{"compound": "V2WSi3Ge3", "space_group": "C2", "method": "SCAN", "remark": "doubtful: it includes the strain energy of another functional's geometry", "ΔH_mix relative to V2WSi6 (C222) and V2WGe6 (C222) [meV/atom]": 32.00}